Calculated properties

a-InGaZnO4 at a low density of 5.24 g/cm³, In atom (bonded to 6 O; 3.47 Å from the defect) at an O vacancy holding one H (charge +1; as H on metal; the missing O was bonded to 1 Ga and 2 Zn; nearest metals Ga at 1.9 Å, Zn at 2.1 Å, Zn at 2.2 Å, Zn at 3.0 Å and Ga at 3.0 Å)
functional: r²SCAN
remark: such values missed their lab check, which had only other elements; a learned potential made the glass; includes a lasting rearrangement of the glass
C_Q (e²qQ/h) of ¹¹⁵In: 300 MHz
EFG asymmetry parameter η: 0.62

Si(001)-2×1 with H background coverage around the reaction site and one Ge atom just beneath that site, reaction Si2H6(g) → SiH3* + SiH3* (dissociative adsorption) at the two atoms of one dimer (bare Si and bare Si), slab model with a 2.36 nm² lateral cell
functional: transition-state theory on RPBE//r2SCAN+rVV10
remark: r2SCAN+rVV10 missed its lab check on barriers
log rate (base 10, s⁻¹ per free site) with the gas at 1 Torr as the initial state, at 400 °C: -5.5
log rate (base 10, s⁻¹ per free site) with the gas at 1 Torr as the initial state, at 600 °C: -3.8
log rate (base 10, s⁻¹ per free site) with the gas at 1 Torr as the initial state, at 800 °C: -2.7
log rate (base 10, s⁻¹ per free site) with the gas at 1 Torr as the initial state, at 1000 °C: -1.9

gas-phase dissociation HfCl(OMe)3 → Hf(OMe)3 + Cl
functional: ωB97M-V//ωB97X-D3(BJ)
remark: not checked against measurements
bond dissociation energy at 0 K: 5.45 eV

decomposition of surface-bound SiI3OH to surface-bound SiI3 and OH on silicon-terminated tetragonal MoSi2(112)
functional: RPBE//rev-vdW-DF2
remark: not checked against measurements
surface reaction energy ΔE, each adsorbate in its own cell: -1.20 eV

gaseous As(SH)2⁺, singlet, cation of: bis(sulfanyl)arsenic
functional: ωB97X-D3(BJ)
As(center)–S(ligand) distance: 2.120 Å
S–As–S angle: 97 degrees

isolated slab of 4 cation layers cleaved from bulk rutile TiO2 (P42/mnm) along the (110) plane, 2×1 in-plane cell, uptake of 2 H2O per face per 38 Å²
functional: r2SCAN+rVV10
remark: not checked against measurements; sensitive to the arrangement of H; the k-mesh can miss a band edge
χ (bulk CBM, two-surface average): 3.99 eV

orthorhombic Mg2Hg [Pnma], r2SCAN-relaxed structure, b < a < c
functional: r2SCAN with spin–orbit coupling
ballistic-limit conductance per cross-sectional area, current crossing the (111) plane: 0.537 ×10¹⁵ S/m²

wurtzite GaN alloyed with Sc at 20.8% of the cation sites, stress-free, one Ga38Sc10N48 SQS, most favourable unconstrained ferroelectric reversal path identified in a cell of 48 f.u.
functional: HSE06 on r2SCAN+rVV10 geometries
remark: not checked against measurements
polarization switching barrier: 89.5 meV per formula unit